Simulation summary

monoclinic O₂Zr in P2₁/c, #14, (010) face, 10.5 Å thick film by MACE-MPA-0 (machine-learned potential) => surface energy 2.1 J/m²; vs expt.: O2Zr (monoclinic, P21/c): mean surface energy = 3.4 J/m² (surface enthalpy, anhydrous surface, averaged over facets, calorimetry on nanoparticles)